{"formula": "ScGe2", "sg": "Cmcm", "case": "-1% biaxial strain in the (001) plane", "xc": "HSE12s", "lowest optical phonon at the zone centre (negative if imaginary) [cm⁻¹]": 90.52}
{"formula": "Ag₂TeI₄", "sg": "I4/m, tetragonal", "xc": "r2SCAN+D3(BJ)-ATM", "lowest optical phonon at the zone centre (negative if imaginary) [cm⁻¹]": 33.49, "mean electronic relative permittivity": 6.340, "long-wavelength refractive index (mean over directions)": 2.518}
{"formula": "TiCaLi₂O₄", "sg": "I4̄2m, tetragonal", "xc": "DFT-r2SCAN", "lowest optical phonon at the zone centre (negative if imaginary) [cm⁻¹]": 191.3, "mean electronic relative permittivity": 3.524, "long-wavelength refractive index (mean over directions)": 1.877, "birefringence (extraordinary less ordinary index)": -0.008}
{"formula": "Ga₃B₄Sb₇", "sg": "R3m, rhombohedral", "xc": "DFT-PBEsol", "remark": "metallic, and in good metals electrons carry most of the heat; the lattice part leaves out scattering by electrons, so may be too high", "lowest optical phonon at the zone centre (negative if imaginary) [cm⁻¹]": 30.09, "mean lattice thermal conductivity at 300 K [W/(m K)]": 18.78, "lattice thermal conductivity across the c axis at 300 K [W/(m K)]": 22.89, "lattice thermal conductivity along the c axis at 300 K [W/(m K)]": 10.57, "mean lattice thermal conductivity at 300 K with a single isotope of each element [W/(m K)]": 19.49}
{"formula": "InCu₅", "sg": "C2/m, monoclinic", "case": "+3% isotropic strain within the (001) plane", "xc": "PET-OMat-S (machine-learned potential)", "lowest optical phonon at the zone centre (negative if imaginary) [cm⁻¹]": 66.35}
{"formula": "InCuSc₂", "sg": "P4/mmm, tetragonal", "case": "P = 1 GPa", "xc": "HSE03", "lowest optical phonon at the zone centre (negative if imaginary) [cm⁻¹]": 110.1}
{"formula": "Ba2N2F", "sg": "C2/c", "xc": "DFT-r2SCAN", "lowest optical phonon at the zone centre (negative if imaginary) [cm⁻¹]": 66.41}
{"formula": "SnZn3TeSe3", "sg": "Pm", "xc": "DFT-HSE06", "lowest optical phonon at the zone centre (negative if imaginary) [cm⁻¹]": 45.29}